DFT results

A Cd-on-In substitution in Cu2 In1 [Fd-3m] (1/8 substitution) was studied in DFT (LDA) (remark: doubtful: it includes the strain energy of another functional's geometry), where its substitution energy E_sub equals 0.24 eV.
Within DFT-PBEsol, Co2 Pt1 Rh1(1 0 0) surface [I-4m2] (5.5 Å thick film) is found to have an E_vac − EF of 5.05 eV.
A Mn-on-Au substitution (next to 9 Au and 3 Sn) in ζ′-Au5Sn (1/20 substitution) was studied in AM05 (remark: doubtful: it includes the strain energy of another functional's geometry), where its substitution energy E_sub equals 0.31 eV.
A neutral missing Hf atom in ordered Hf0.5Zr0.5WC2 [C2/m] (32-atom host supercell) was studied in DFT-HSE06, where its near-Fermi-level density of states (DOS, window half-width ≈ 0.4 eV) equals 0.136 states/eV per atom.
Ge1 Si3 V1 W1(1 1 0) surface [P4mm] (11.3 Å thick film) was studied in DFT-r2SCAN, where its γ_surf equals 2.18 J/m².
Within DFT (LDA), NiPd2Si4 [C2/m] is found to have a calculated band gap of 0.00 eV.
Sb substituting for Se (next to 1 Mo and 2 Ti) in a sheet of Ti2ZrMoSe8 (1 in 16) was studied in DFT-PBEsol (remark: doubtful), where its E_vac − EF equals 5.26 eV.
ordered Ba0.8Ca0.2F2(1 0 1) surface [I4/m] (10.2 Å thick film) was studied in HISS+SOC (remark: doubtful: it includes the strain energy of another functional's geometry), where its γ_surf equals 0.53 J/m².